Computed values

compound	symmetry	system	theory	remark	result
4H-SiC	-	point defect W_Si, 4H polytype, charge +1, spin 1/2, on the quasi-cubic site of Si, about Cs symmetry, nucleus: Si with 4 C at 1.87 to 1.90 Å, 3.09 Å from the atom with the most spin	HSE	-	net spin on the atom (in its Voronoi cell) 0.022 electrons; net s spin on the atom (in its PAW sphere) 0.008 electrons; net p spin on the atom (in its PAW sphere) 0.011 electrons; net d spin on the atom (in its PAW sphere) 0.002 electrons
gas-phase reaction Pb(OEt)2 → Pb(OH)(OEt) + C2H4	-	-	transition-state theory on ωB97M(2)//PBE0-D3(BJ)	not checked against measurements	log10 of the high-pressure rate constant in s⁻¹ (200 °C) -14.7; log10 of the high-pressure rate constant in s⁻¹ (300 °C) -9.8; log10 of the high-pressure rate constant in s⁻¹ (400 °C) -6.2
amorphous SiO2 with 4.1 OH per nm²	-	bis(ethylbenzene)molybdenum adsorbed on a full inhibitor layer of bis(dimethylamino)dimethylsilane (bound by SiMe2(NMe2)2 + H* → SiC4H12N* + C2H7N; 2.1 per nm²), less one molecule per cell,, 1.45 nm² cell	transition-state theory on ωB97M-V//r²SCAN+rVV10	not checked against measurements; one patch of a glass that a learned potential made; the reference layer relaxed to a lower form; the slab has a lower form; with estimated vibrations	Arrhenius activation energy of molecular desorption (250 °C) 0.94 eV; log10 of the rate constant of molecular desorption in s⁻¹ (150 °C) 7.2; log10 of the rate constant of molecular desorption in s⁻¹ (250 °C) 9.4; log10 of the rate constant of molecular desorption in s⁻¹ (350 °C) 10.8
gaseous Sc(C5Me5)2(CH2SiMe3) (CH2SiMe3 has SMILES C[Si](C)(C)[CH2-])	-	from the crystal with space group P21/c, 4 formula units per primitive cell	rev-vdW-DF2	-	dipole moment 2.98 D; mean Sc-C bond length 2.488 Å
PFO on Rh(111)	-	-	r²SCAN+rVV10//rev-vdW-DF2	the same calculation in rev-vdW-DF2 missed its lab check; the slab's lower magnetic state isn't used	formation energy (against H2O(g), PH3(g), HF(g) and H2(g)) -2.82 eV
SrTiO3/CaHfO3 superlattice (perovskite structure, (111) orientation)	-	2 and 2 cation planes in turn, stress-free, space group R3, pseudocubic axes a ≤ b ≤ c	PBEsol on r²SCAN+rVV10 geometries	this method missed its lab check	optical permittivity along a 5.07; optical permittivity along b 5.07; optical permittivity along c 5.08
InGaZnO4 in a low-density amorphous state at 4.75 g/cm³	-	O atom (bonded to 1 In and 2 Ga; 3.03 Å from the defect) at an O vacancy holding two H (charge +2; as one H on metal and a hydroxyl; the missing O was bonded to 2 In and 1 Zn; nearest metals In at 2.0 Å, Zn at 2.5 Å, Zn at 2.8 Å, Zn at 3.7 Å and Ga at 4.0 Å)	HSE06 on r²SCAN geometries	such values missed their lab check; a learned potential made the glass; includes a lasting rearrangement of the glass	quadrupole coupling C_Q of ¹⁷O 4.73 MHz
CNC(CH2)NC* → CH2CNC* + CN* on Ru(0001) with 3.9 CN/nm² preadsorbed	-	1.02 nm² cell	rev-vdW-DF2	not checked against measurements; the layer rearranges into a higher form than its reference, and a lower one may exist	reaction energy (each species adsorbed separately) 0.66 eV
HCOOH on β-Si3N4(0001) with 6.0 F and 6.0 NH per nm²	-	coverage 0.67 per nm², intact	rev-vdW-DF2//r²SCAN+rVV10	not checked against measurements	adsorption energy (negative if bound) -0.49 eV
wurtzite GaN	P63mc	vacancy of Ga, net spin 3 μB at charge 0 and 2 μB at charge -1	HISS	the spin is unsure; such values missed their lab check	emission width at 0 K (electron capture at charge 0) 0.43 eV; emission width at 0 K (hole capture at charge -1) 0.41 eV
beta-Ga2O3	C2/m	point defect Co_Ga, octahedral Ga site, neutral, 1e20 defects/cm³	HSE06 (partly with r²SCAN force constants) + T-matrix and Boltzmann transport	the same calculation in r2SCAN missed its lab check	mean phonon-defect scattering rate from the mass change alone (1.5 THz) 0.010 ns⁻¹; mean phonon-defect scattering rate from the mass change alone (2 THz) 0.038 ns⁻¹; mean phonon-defect scattering rate from the mass change alone (3 THz) 0.20 ns⁻¹; mean phonon-defect scattering rate from the mass change alone (4 THz) 1.8 ns⁻¹; mean phonon-defect scattering rate from the mass change alone (6 THz) 2.9 ns⁻¹
In-Ga-Zn oxide (amorphous, 4:1:1 metal atomic ratio)	-	In atom (bonded to 6 O at 2.12 to 2.31 Å), defect-free, quenched sample 2	r²SCAN	such values missed their lab check, which had only other elements; a learned potential made the glass	quadrupole coupling C_Q of ¹¹⁵In -186 MHz; field-gradient asymmetry η 0.73
P substituting for Si at the (103)[010] symmetric tilt grain boundary in C11b WSi2	-	one solute atom per 1.00 nm²	GGA-PBEsol	not checked against measurements	segregation energy from a substitutional site in bulk WSi2 (negative if bound) (most stable site) -0.16 eV
vacancy-compensated Sr-doped Pca2₁ ZrO2, Sr on 3.12% of cation sites and vacancies on 1.56% of O sites	-	(001) film at -1% biaxial strain, one quasi-random Zr31SrO63 cell, uniform polarization reversal with oxygen crossing the cation planes, through Pbcm	HSE06 on r²SCAN+rVV10 geometries	-	calculated band gap (at the transition state) 4.89 eV
gas-phase ion-pair formation e⁻ + WOCl4(OMe2) → WOCl3(OMe2)⁺ + Cl⁻ + e⁻	-	-	ωB97M-V//ωB97X-D3(BJ)	not checked against measurements	thermochemical threshold energy at 0 K 6.66 eV
silicon nitride wet-etch step in which aqueous H3O⁺ breaks the Si-N bond of the model cluster Si(NHSiH3)(NH2)2-NH2 by acid hydrolysis	-	3 further explicit waters, etchant at 1 mol/L, associative path	PBE0-D3(BJ)/SMD//B3LYP-D4	this method missed its lab check; the change with temperature is unreliable; ωB97M-V's Si-N barriers are far below those from measured etch rates	log10 of the Eyring rate per bond in s⁻¹ (80 °C, 1 mol/L of etchant) 9.1; log10 of the Eyring rate per bond in s⁻¹ (160 °C, 1 mol/L of etchant) 9.7